Simulation summary

When a substitutional Cl impurity at the O site paired with a substitutional N impurity at the O site (Cl$_{O}$–N$_{O}$) in monoclinic zirconium oxide (charge -1, spin 1/2, on the O site with 4 Zr at a mean 2.21 Å and the O site with 3 Zr at a mean 2.09 Å, about C1 symmetry, nucleus: Cl with 3 Zr at 2.42 to 2.63 Å, 2 O at 2.63 to 2.69 Å and 1 N at 2.70 Å, part of the defect, 2.42 Å from the atom with the most spin) is calculated with HSE, the quadrupolar coupling constant C$_Q$ of chlorine-35 is 10.7 MHz, the η$_Q$ is 0.75, the local spin population from Voronoi analysis is 0.015 electrons, the N$_p$↑ − N$_p$↓ in the atom's PAW sphere is -0.003 electrons and the d-orbital spin population in the atom's PAW sphere is 0.004 electrons.